Calculated properties

crystal & system & functional & remark & result \\
\hline
slab model of the orthorhombic Pca21 ZrO$_2$ (001) surface (free-standing, 6 cation layers) & [001] polar axis, two-sided HCl adsorption, 1 per side per 27 Å² cell, sides defined by the as-cut polarization & r2SCAN+rVV10 & not checked against measurements; the film left that phase as it relaxed, and what it became depends on the search & ECN of cation layer 1 from the P+ surface 5.4; ECN of cation layer 2 from the P+ surface 6.4; ECN of cation layer 3 from the P+ surface 6.3; ECN of cation layer 4 from the P+ surface 6.3; ECN of cation layer 5 from the P+ surface 6.4; ECN of cation layer 6 from the P+ surface 5.7 \\
isolated slab with 3 metal-atom layers built from bulk P21/c HfO$_2$ in the ($\bar{1}$11) orientation & surface oxygen replaced by fluorine (2 F per O), 4 O exchanged per side per 44 Å² & r2SCAN+rVV10 & not checked against measurements & layer-resolved ECoN averaged over both slab faces, cation layer 1 from the surface 6.6; layer-resolved ECoN averaged over both slab faces, cation layer 2 from the surface 6.7 \\